DFT results

With vdW-DF-cx, we obtain for V_W[0] (site 1 of 3) in NbW₃S₇Se [P3m1] (vs. pure elements, 36 atoms/cell) (remark: doubtful: it includes the strain energy of another functional's geometry) a formation energy of 5.19 eV.